| formula | space group | system | method | calculated VBM–CBM gap [eV] |
|---|---|---|---|---|
| CsAuZnSe2 | Cmme | +1.12% shear strain between [001] and [100] | HSE06 | 2.7 |